We ran rev-vdW-DF2 on adsorbed (CH3)3CNH2 on Si-terminated Mo3Si(110) and found that its shortest bond from adsorbate N to surface Mo is 2.36 Å, its longest C-C bond length within the adsorbate is 1.54 Å and its C-N bond length within the adsorbate is 1.51 Å.

We ran r²SCAN+rVV10 on HfCp(NMe2)3 adsorbed on bare Mo(110) (coverage 0.89 per nm², intact) and found that its shortest bond from adsorbate N to surface Mo is 2.27 Å, its largest change in Hf-N bond length on adsorption is 0.168 Å, its largest change in Hf-C bond length on adsorption is 0.110 Å and its largest change in C-H bond length on adsorption is 0.026 Å.

When HN(CH3)2(ads) on β-Mo2N(001) (Mo/N-term.) is calculated with rev-vdW-DF2, the shortest bond from adsorbate N to surface Mo is 2.30 Å and the C-N bond length within the adsorbate is 1.48 Å.

When a CH3NH2 surface species on tetragonal MoSi2(110) with Mo and Si in the outermost layer is calculated with rev-vdW-DF2, the shortest bond from adsorbate N to surface Mo is 2.33 Å, the C-H bond length within the adsorbate is 1.10 Å, the C-N bond length within the adsorbate is 1.48 Å and the N-H bond length within the adsorbate is 1.02 Å.